rutile-type silicon dioxide, temperature: 600 by Boltzmann equation in r²SCAN -> isotropic average of the lattice thermal conductivity at 600 K at the r2SCAN level 34.8 W/m·K, worst-direction phonon thermal conductivity kph at 600 K (Boltzmann transport, r2SCAN) 26.72 W/m·K, lattice thermal conductivity anisotropy ratio κ_max/κ_min at 600 K (BTE, r2SCAN) 1.91, r2SCAN BTE mode-averaged phonon linewidth normalized by frequency at 600 K 1.20 %, relative coherence contribution to the lattice thermal conductivity at 600 K (BTE, r2SCAN) 2.00 %